{"compound": "Ca2 Ni1 Rh3 Sn4", "space_group": "#115", "method": "r2SCAN meta-GGA", "DOS at EF with SOC [per eV per atom]": 0.69}